Calculated properties

a 4-layer stack of MoS2 in AbA CaC BcB CbC stacking, sites lettered from the bottom, anions in capitals by HSE06 on r²SCAN+rVV10 geometries (remark: not checked against measurements) -> mean electrostatic potential at layer 2's atoms minus layer 1's (from the bottom) 57.2 mV, mean electrostatic potential at layer 3's atoms minus layer 2's (from the bottom) 50.6 mV, mean electrostatic potential at layer 4's atoms minus layer 3's (from the bottom) -6.7 mV